Simulation summary

compound & space group & method & result \\
\hline
PtGe$_{13}$Si$_{17}$P & P1, triclinic & r2SCAN & ρλ along the worst axis 279 ×10⁻¹⁶ Ω m² \\
GaNiCoSc$_2$ & Imm2, orthorhombic & r2SCAN & ρλ along the worst axis 31.1 ×10⁻¹⁶ Ω m² \\
Ga$_3$Pt$_4$PdY$_2$ & P-4m2, tetragonal & r2SCAN & ρλ along the worst axis 28.7 ×10⁻¹⁶ Ω m² \\
AuIr$_4$La$_2$Sb$_3$ & P-4m2, tetragonal & r2SCAN & ρλ along the worst axis 66.1 ×10⁻¹⁶ Ω m² \\
GaRhNiCa$_2$ & Imm2, orthorhombic & r2SCAN & ρλ along the worst axis 19.8 ×10⁻¹⁶ Ω m² \\
Fe$_{11}$WLa & Imm2, orthorhombic & r2SCAN & ρλ along the worst axis 27.1 ×10⁻¹⁶ Ω m²; spin polarisation of the current 21 % \\
κ-CoMo$_4$Zr$_9$ & - & r2SCAN & ρλ along the worst axis 28.0 ×10⁻¹⁶ Ω m² \\
SnAg$_4$Mg$_2$ & Immm, orthorhombic & r2SCAN & ρλ along the worst axis 15.4 ×10⁻¹⁶ Ω m² \\
Zn$_5$Ag$_2$Y & Immm, orthorhombic & r2SCAN & ρλ along the worst axis 17.6 ×10⁻¹⁶ Ω m² \\
Sn$_4$Pt$_2$Fe & R-3m, rhombohedral & r2SCAN & ρλ along the worst axis 44.7 ×10⁻¹⁶ Ω m² \\
Sc2HfSb3 & I4/mmm & r2SCAN+rVV10 & ρλ along the worst axis 21.9 ×10⁻¹⁶ Ω m² \\
ZnNiSm & P-62m, hexagonal & r2SCAN & ρλ along the worst axis 20.9 ×10⁻¹⁶ Ω m² \\